Computed values

r²SCAN, against HSE06's band edges run on BaTi4O9 (Pmmn, no. 59), Cu interstitial finished: trap depth of the deepest defect level, relative to the nearest band edge = 1.74 eV
r²SCAN, against HSE06's band edges run on orthorhombic ZnGeN2 (Pna21), interstitial Zn finished: trap depth of the deepest defect level, relative to the nearest band edge = 0.17 eV
r²SCAN+rVV10, against HSE06's band edges run on C6H5ON2Cl (P21/c, no. 14), substitutional B on the C site finished: trap depth of the deepest defect level, relative to the nearest band edge = 2.32 eV, depth of the donor charge transition level from the CBM = 4.63 eV, dopant acceptor level above the VBM = 2.32 eV
r²SCAN+rVV10, against HSE06's band edges run on AlAsO4 (I-4, no. 82), substitutional Be on the Al site finished: trap depth of the deepest defect level, relative to the nearest band edge = 2.93 eV, dopant acceptor level above the VBM = 2.93 eV
r²SCAN, against HSE06's band edges run on baddeleyite-type HfO2, Mg interstitial finished: trap depth of the deepest defect level, relative to the nearest band edge = 0.87 eV
r²SCAN+rVV10, against HSE06's band edges run on MgHg2CdSe4 (I-42m, no. 121), Co interstitial finished: trap depth of the deepest defect level, relative to the nearest band edge = 0.01 eV
a hydrogen-like model (on r²SCAN+rVV10's band mass) run on Y2CI2 (P-3m1, no. 164), H interstitial (remark: a hydrogen-like estimate) finished: trap depth of the deepest defect level, relative to the nearest band edge = 0.01 eV, depth of the donor charge transition level from the CBM = 0.01 eV
r²SCAN+rVV10, against HSE06's band edges run on W3MoSe8 (P-6m2, no. 187), substitutional Nb on the W site finished: trap depth of the deepest defect level, relative to the nearest band edge = 0.24 eV, Nb acceptor level above the valence band maximum = 0.24 eV
r²SCAN, against HSE06's band edges run on Ca2Ge7O16 (P-4b2), Ga on Ge's site finished: trap depth of the deepest defect level, relative to the nearest band edge = 1.60 eV, energy of the defect's acceptor level (E_VBM = 0) = 1.60 eV
r²SCAN, against HSE06's band edges run on La3InO6 (Cmc21, no. 36), Fe interstitial finished: trap depth of the deepest defect level, relative to the nearest band edge = 2.06 eV
r²SCAN, against HSE06's band edges run on Ir3Si5 (P21/c, no. 14), substitutional vanadium on the Ir site finished: trap depth of the deepest defect level, relative to the nearest band edge = 0.50 eV
r²SCAN+rVV10, against HSE06's band edges run on Bi3SbTe6 (R-3m, no. 166), H interstitial finished: trap depth of the deepest defect level, relative to the nearest band edge = 0.09 eV, depth of the donor charge transition level from the CBM = 0.09 eV, energy of the defect's acceptor level (E_VBM = 0) = 0.63 eV, E_f(H_i⁺, E_F = E_VBM) = 1.18 eV
r²SCAN, against HSE06's band edges run on cubic BaZrO3 (Pm-3m, no. 221), Zn interstitial finished: trap depth of the deepest defect level, relative to the nearest band edge = 0.27 eV
r²SCAN+rVV10, against HSE06's band edges run on Ba3ScBi3 (Cmce, no. 64), substitutional Cu on the Sc site finished: trap depth of the deepest defect level, relative to the nearest band edge = 0.57 eV
r²SCAN+rVV10, against HSE06's band edges run on Cs2PbO2 (P-1), Tl on Pb's site finished: trap depth of the deepest defect level, relative to the nearest band edge = 1.31 eV, dopant acceptor level above the VBM = 1.31 eV
r²SCAN+rVV10, against HSE06's band edges run on Bi2OS2 (P4/nmm), interstitial Mg finished: trap depth of the deepest defect level, relative to the nearest band edge = 0.02 eV
r²SCAN, against HSE06's band edges run on 4H-SiC (P63mc), B on C's site finished: trap depth of the deepest defect level, relative to the nearest band edge = 0.86 eV, dopant acceptor level above the VBM = 0.86 eV
r²SCAN, against HSE06's band edges run on CaY2O4 (Fd-3m, no. 227), Sr interstitial (remark: with a trapped carrier that spread in a larger cell) finished: trap depth of the deepest defect level, relative to the nearest band edge = 0.83 eV
r²SCAN+rVV10, against HSE06's band edges run on MgBeSn2As4 (I-4), interstitial H finished: trap depth of the deepest defect level, relative to the nearest band edge = 0.35 eV, depth of the donor charge transition level from the CBM = 0.35 eV, energy of the defect's acceptor level (E_VBM = 0) = 0.91 eV, E_f(H_i⁺, E_F = E_VBM) = 1.04 eV
r²SCAN, against HSE06's band edges run on Sr3W2O9 (C2/c, no. 15), Mg interstitial finished: trap depth of the deepest defect level, relative to the nearest band edge = 0.78 eV
r²SCAN+rVV10, against HSE06's band edges run on SrSCl (Immm, no. 71), H interstitial finished: trap depth of the deepest defect level, relative to the nearest band edge = 1.43 eV, depth of the donor charge transition level from the CBM = 1.78 eV, energy of the defect's acceptor level (E_VBM = 0) = 1.69 eV, E_f(H_i⁺, E_F = E_VBM) = 0.41 eV